Q: What does rev-vdW-DF2 give for H substituting for one Ti atom at a depth of 1.8 Å in Si-terminated C54 TiSi$_2$(111) (axes a < b < c, H sits at the side of the vacancy, whose formation is included) (remark: this method missed its lab check on pure metals; the clean surface is partly reconstructed; metastable, as the impurity lies lower away from the site)?
A: The substitution energy (H taken from gaseous ½ H2, Ti returned to solid Ti) is 3.11 eV and the E$_{seg}$ (vs. equivalent site 4.7 Å deep, negative when this site is preferred) is -0.78 eV.

Q: What does RPBE//r²SCAN+rVV10 give for the removal of one surface atom as SiBr2(g) on initially clean Si(100)-p(2×2) with buckled dimers after adsorption of 1.7 Br atoms per nm² (1.18 nm² cell) (remark: not checked against measurements; an upper bound)?
A: The minimum removal energy over the sites sampled, any ligands coming from the surface is 4.25 eV.

Q: What does HSE06 on r²SCAN geometries give for a Zn atom (bonded to 4 O; 3.46 Å from the defect) at an O vacancy holding one H (charge +1; as H on metal; the missing O was bonded to 1 Ga and 2 Zn; nearest metals Zn at 1.8 Å, Zn at 2.6 Å, Ga at 3.5 Å, Zn at 3.6 Å and Zn at 3.6 Å) in glassy InGaZnO$_4$ (remark: such values missed their lab check; a learned potential made the glass; includes a lasting rearrangement of the glass)?
A: The ⁶⁷Zn quadrupole coupling constant (C_Q) is -25.9 MHz.

Task: estimate the LC-ωPBE result for a dangling bond on an N atom bonded to three Ga, near SiO₂/polar-GaN interfaces (0.9 Å into the GaN from interface 2, the N face, (000-1), of GaN against SiO2, total charge 0, reaction: N• + H2 → N-H + H) (remark: one path at one site in one model; a higher saddle may be missing; not checked against measurements).
Answer: transition-state energy, E$_{TS}$, with the bare neutral dangling bond and H$_2$ in the gas phase as the energy zero 1.16 eV

Q: What does LAK on r²SCAN geometries give for a Ga atom (bonded to 4 O; 3.90 Å from the defect) at interstitial H (charge +1; as a hydroxyl; nearest metals Zn at 2.5 Å, Zn at 2.5 Å, In at 2.7 Å, Zn at 2.7 Å and In at 3.0 Å) in a-In–Ga–Zn–O with cation ratio In:Ga:Zn = 2:1:3 (remark: such values missed their lab check; a learned potential made the glass)?
A: The nuclear quadrupole coupling constant C_Q of ⁷¹Ga is -8.0 MHz.

Q: What does r²SCAN with HSE06 band edges give for I on Si's site in FeSi-type RuSi [P213] (remark: an unsure finite-size correction; such peaks were too low in GaN; this method missed its lab check on levels)?
A: The PL peak position for radiative electron capture by the +3 charge state is 0.37 eV.

Task: estimate the B2GP-PLYP-D3(BJ)//ωB97X-D3(BJ) result for gaseous InCl2(OPh) (name: dichloro(phenoxo)indium) (remark: not checked against measurements).
Answer: ionization energy without geometry relaxation 8.52 eV, AIE 8.02 eV, vertical first electron affinity 1.13 eV, adiabatic electron affinity E$_{ea}$ 2.50 eV and anion vertical electron detachment energy (VEDE) 3.48 eV

Task: estimate the transition-state theory on optB88-vdW//r²SCAN+rVV10 result for the reaction HfCl4 → HfCl3* + Cl* on model Ru native oxide: disordered RuO$_2$ overlayer on Ru(0001), 3.8 OH per nm² (1.57 nm² cell, gas at 10 Pa) (remark: r2SCAN+rVV10 missed its lab check on sticking probabilities; from a constrained structure, not a true saddle; includes a change of the surface's moments; its electronic state is in doubt; one patch of a glass that a learned potential made; with estimated vibrations).
Answer: Arrhenius activation energy of the surface reaction starting from the adsorbed state at 250 °C 0.07 eV, log10[k(250 °C)/s⁻¹] for the adsorbed precursor state reacting 11.1 and log₁₀ of the forward reaction rate per surface site (s⁻¹) at 250 °C, back reaction ignored 4.1

Task: estimate the DFT-HSE06 result for a phosphorus–gallium divacancy in zinc blende gallium phosphide [F-43m] (charge +1, spin 1/2, about Cs symmetry, nucleus: Ga with 4 P at 2.31 to 2.41 Å, 4.48 Å from the atom with the most spin, mean of 2 alike) (remark: the isotropic part lacks core polarization).
Answer: ⁶⁹Ga A-tensor eigenvalue of least magnitude -15.9 MHz, gallium-69 hyperfine parameter along the principal axis of second-strongest coupling -16.2 MHz and largest-magnitude principal value of the ⁶⁹Ga hyperfine tensor -17.4 MHz

Task: estimate the r²SCAN+rVV10 result for Si(nPr)(OMe)3 adsorbed on amorphous SiO2 with 2.1 OSiMe3 and 2.1 OH per nm² (coverage 0.69 per nm², intact) (remark: one small patch, and a learned potential made the glass; the surface is metastable, as it has a lower form).
Answer: surface preparation energy (distortion to the adsorption geometry) 0.32 eV, E$_{def}$(adsorbate) 0.07 eV, interaction energy of adsorbate and substrate frozen in their adsorbed geometries -1.23 eV and E$_{ads}$,nl (nonlocal dispersion part of the adsorption energy) -0.71 eV

Q: What does r²SCAN ΔSCF on r²SCAN+rVV10 geometries give for an O atom (bonded to C and Al; accepting 2 H bonds from N) of intact adsorbed AlMe2(OiPr) on (0001) surface of β-Si$_3$N$_4$ with NH$_2$ and NH coverages of 6.0 and 6.0 nm⁻² (coverage 0.67 per nm²) (remark: not checked against measurements)?
A: The O 1s BE shift (ref. O bound to C and Al in DMAI vapor) is -2.16 eV, the initial-state part of the O 1s shift (relative to O bonded to C and Al in gaseous AlMe2(OiPr)) is -1.14 eV and the final-state (screening) part of the O 1s shift (relative to O bonded to C and Al in gaseous AlMe2(OiPr)) is -1.02 eV.

Q: What does r²SCAN ΔSCF on HSE06 geometries give for a Si atom (bonded to 2 O at 1.63 to 1.64 Å and 2 Si at 2.32 to 2.37 Å; 4.1 Å from the defect's centre; 0.6 Å into the Si from the Si/SiO2 interface at the channel's upper face) at interstitial H (charge -1; 2.2 Å into the amorphous SiO2 from the Si/SiO2 interface at the channel's upper face) in a stack of HfO$_2$ on SiO$_2$/Si(001) (remark: atoms' shifts narrowly missed their lab check; one small model of the interface; includes a wider rearrangement of the stack; the frozen core made Si's shifts 12% too large in test molecules)?
A: The ΔBE(Si 2p) vs. the interior mean of defect-free Si is 1.72 eV.

Q: What does HSE06 on r²SCAN geometries give for a Zn atom (neighbours O at 1.90, 1.96, 1.98 and 2.06 Å; nearest metal Zn at 3.00 Å; 2.45 Å from the defect) at an O vacancy holding two H (charge +1; as unbonded H and H on metal; the missing O was bonded to 3 Ga; nearest metals Ga at 1.7 Å, Ga at 2.1 Å, Ga at 2.5 Å, Ga at 3.0 Å and Ga at 3.4 Å) in a-Ga-Zn-O (cation ratio Ga:Zn = 5:1) (remark: a learned potential made the glass; this form is never the stable one in HSE06)?
A: The s-orbital spin population in the atom's PAW sphere is -0.003 electrons, the n$_p$↑ − n$_p$↓ within the atomic PAW sphere is -0.002 electrons and the net spin of d character in the atom's projector augmented-wave sphere is 0.004 electrons.

Q: What does HSE06 on r²SCAN+rVV10 geometries give for polar orthorhombic (Pca21) Hf$_{0.5}$Zr$_{0.5}$O$_2$ with Gd on 12.5% of the cation sites and Nb on 12.5% of the cation sites (stress-free, one quasi-random Hf12Zr12Gd4Nb4O64 cell, uniform polarization reversal with oxygen crossing the cation planes, through Pbcm) (remark: not checked against measurements)?
A: The polarisation switching barrier is 147.3 meV per formula unit.

Task: estimate the HSE06 at r²SCAN's lattice result for a complex of interstitial H and C on the Si site in 4H-silicon carbide [P6$_3$mc] (4H polytype, charge +1, Cs symmetry, local vibrational mode: the highest of 6, mainly a stretch of C-H).
Answer: harmonic vibrational frequency (96-site supercell, single k-point) 3087 cm^-1

Q: What does harmonic transition-state theory on r²SCAN+rVV10//rev-vdW-DF2 give for the surface reaction cyclo[CCH(O)CHCCHCH](a) → CHCCHCHCCHO(a) on the W(110) facet (remark: the same calculation in rev-vdW-DF2 missed its lab check on barriers)?
A: The log10(k$_f$/s⁻¹) at 200 °C is 11.2, the log10(k$_f$/s⁻¹) at 300 °C is 11.6, the log10(k$_f$/s⁻¹) at 400 °C is 11.9 and the log10 k$_r$ (s⁻¹) for the reverse reaction at 300 °C is -5.4.

Q: What does CCSD(T)//ωB97X-D3(BJ) give for the reaction SnH$_2$I$_2$(g) + e⁻ → SnHI$_2$(g) + H⁻(g) (remark: not checked against measurements)?
A: The thermodynamic threshold energy at 0 K is 2.21 eV.

Task: estimate the rev-vdW-DF2 result for the reaction CH3C(C)O* → CH3CO* + C* on Ru(0001) (remark: this method missed its lab check).
Answer: reaction barrier measured from the adsorbed reactant 0.49 eV

Q: What does HSE06 on r²SCAN geometries give for an In atom (bonded to 4 O; to 5 O without the defect; 2.71 Å from the defect) at an O vacancy (charge 0; the missing O was bonded to 3 In and 1 Ga; nearest metals Ga at 1.6 Å, In at 1.8 Å, In at 2.4 Å, In at 2.7 Å and In at 3.4 Å) in amorphous In-Ga-Zn oxide (In:Ga:Zn = 3:1:1) (remark: such values missed their lab check, which had only other elements; a learned potential made the glass)?
A: The ¹¹⁵In C_Q is 272 MHz.

Task: estimate the HSE06 on r²SCAN geometries result for an O atom (bonded to 1 Ga and 2 Zn; to 1 In, 1 Ga and 2 Zn without the defect; 3.30 Å from the defect) at interstitial H (charge +1; as a hydroxyl; nearest metals Zn at 2.3 Å, Zn at 2.4 Å, In at 2.7 Å, In at 2.8 Å and Ga at 2.9 Å) in amorphous In-Ga-Zn oxide (In:Ga:Zn = 4:2:3) (remark: such values missed their lab check; a learned potential made the glass; the structure isn't a minimum in HSE06; includes a lasting rearrangement of the glass).
Answer: ¹⁷O quadrupole coupling C_Q (eQV_zz/h) 4.55 MHz

Task: estimate the HSE06 on r²SCAN geometries result for an O atom (bonded to 3 In; 3.03 Å from the defect) at interstitial H (charge +1; as a hydroxyl; nearest metals In at 2.7 Å, In at 2.7 Å, In at 2.7 Å, In at 2.8 Å and In at 2.9 Å) in glassy In$_2$O$_3$ (remark: such values missed their lab check; a learned potential made the glass).
Answer: ¹⁷O quadrupole coupling C_Q (eQV_zz/h) 4.77 MHz

Task: estimate the DFT-r2SCAN result for an In atom (bonded to 5 O; to 4 O without the defect; 3.97 Å from the defect) at an O vacancy holding one H (charge +1; as H on metal; the missing O was bonded to 1 In and 2 Ga; nearest metals Ga at 2.1 Å, Ga at 2.5 Å, In at 3.1 Å, Ga at 3.2 Å and Ga at 3.6 Å) in a-In-Ga-O (cation ratio In:Ga = 2:1) (remark: not checked against measurements; a learned potential made the glass; without the cell's charged background, about 0.2 eV higher per unit of positive charge; with the core hole its sign may differ).
Answer: initial-state indium 1s core-electron binding energy minus its mean value in the film without defects 0.21 eV and change in the atom's initial-state In 1s binding energy on introducing the defect 0.13 eV

Task: estimate the HSE06 on r²SCAN geometries result for an O atom (bonded to 1 Ga and 3 Zn; 3.06 Å from the defect) at interstitial H (charge -1; as a hydroxyl; nearest metals Zn at 2.5 Å, Ga at 2.5 Å, In at 2.6 Å, Zn at 2.6 Å and Zn at 2.9 Å) in amorphous In-Ga-Zn oxide (In:Ga:Zn = 1:3:6) (remark: such values missed their lab check; a learned potential made the glass; metals trap two of the electrons, and in HSE06 such forms are almost never as stable as charge +1; includes a lasting rearrangement of the glass; the sign means little, as η is near 1).
Answer: ¹⁷O quadrupole coupling C_Q (eQV_zz/h) -2.41 MHz

Q: What does r²SCAN+rVV10 give for tetragonal (P42/nmc) HfO2 with Ba on 3.12% of the cation sites and compensating vacancies on 1.56% of the O sites (clamped to the polar phase's (001) plane at -2% biaxial strain, in its own lowest orientation, one quasi-random Hf31BaO63 cell) (remark: the tetragonal cell is distorted, and is tetragonal only on average)?
A: The mass density ρ is 10.595 g/cm³ and the effective polar phonon wavenumber is 255 cm^-1.